{"formula": "AgInMg", "sg": "F-43m", "xc": "LDA", "bulk modulus K [GPa]": 67}
{"formula": "TiAl3-type InPd3", "case": "at 2.5 GPa", "xc": "GGA-PBEsol", "calculated electronic band gap [eV]": 0.0}
{"formula": "dreyerite (BiO4V)", "case": "(001) biaxial strain, ε = +1.6%", "xc": "MACE-MPA-0 (machine-learned potential)", "strain energy [meV per atom]": 3.585, "mean in-plane stress (negative in compression) [GPa]": 2.303}
{"formula": "InSc2Zr", "sg": "P4/mmm", "xc": "r²SCAN", "lattice parameter a [Å]": 3.347, "unit-cell parameter c [Å]": 8.260, "calculated density [g/cc]": 5.310, "mean distance to the closest neighbouring atom [Å]": 3.121, "average distance from Zr to its 12 nearest neighbors [Å]": 3.238}
{"formula": "marcasite-type N2Ru", "case": "uniaxially strained by +4.5% along [001]", "xc": "r2SCAN-L", "volume [Å3/atom]": 9}
{"formula": "AlBiS6Sb2", "sg": "R3m", "xc": "HSE06+D3(BJ)", "remark": "without LO-TO splitting", "top zone-centre optical mode [cm⁻¹]": 378}
{"formula": "Al2Bi3In3P2", "sg": "R3m", "xc": "MACE-MPA-0 (machine-learned potential)", "lowest optical phonon frequency at Γ (imaginary shown as negative) [cm⁻¹]": 19.58}
{"formula": "CdPb3S2Se2", "sg": "Pmm2", "xc": "GGA-PBEsol", "volume [Å3/atom]": 26}
{"formula": "Pt3S", "sg": "Cmcm", "xc": "HSE06", "lowest optical phonon frequency at Γ (imaginary shown as negative) [cm⁻¹]": 37.95}
{"formula": "K4GaI5", "sg": "I4", "xc": "GGA-PBEsol", "volume [Å3/atom]": 41}
{"formula": "GeO8SiZr2", "sg": "I-4m2", "xc": "QSGW", "calculated electronic band gap [eV]": 8.1}
{"formula": "Ge3Sb2SeTe5", "sg": "R3m", "xc": "LDA", "heat of formation [eV atom⁻¹]": -0.1}
{"formula": "AgS2Sc", "sg": "P3m1", "xc": "HSE06", "lattice parameter a [Å]": 3.785, "unit-cell parameter c [Å]": 6.774, "calculated density [g/cc]": 4.285, "mean distance to the closest neighbouring atom [Å]": 2.518}
{"formula": "Ti4MoAl3", "sg": "P4/mmm", "xc": "SevenNet-l3i5 (machine-learned potential)", "Voigt–Reuss–Hill shear modulus [GPa]": 19.14, "Hill Young's modulus EH [GPa]": 54.52, "elastic tensor component C11 [GPa]": 134.2, "elastic tensor component C12 [GPa]": 132.7, "elastic tensor component C13 [GPa]": 111.4, "elastic tensor component C33 [GPa]": 119.9}
{"formula": "Cu2S4V", "sg": "P-42m", "case": "(001) biaxial strain, ε = +2.4%", "xc": "HSE06+D3(BJ)", "volume [Å3/atom]": 20}
{"formula": "LuO6SbSn", "sg": "P312", "xc": "SevenNet-0 (machine-learned potential)", "Voigt–Reuss–Hill shear modulus [GPa]": 65.53, "Hill Young's modulus EH [GPa]": 169.5, "elastic tensor component C11 [GPa]": 262.5, "elastic tensor component C12 [GPa]": 126.2, "elastic tensor component C13 [GPa]": 91.90, "elastic tensor component C33 [GPa]": 150.1}